Calculated properties

Compound & Space group & Case & Method & Orientationally averaged effective hole mass (harmonic average) [m₀] \\
\hline
MgWO4 & C2/c & sheet, 1 layer & vdW-DF-cx & 1.013 \\
Zn₂Si₂PSb₃ & No. 5 & - & r2SCAN meta-GGA & 0.164 \\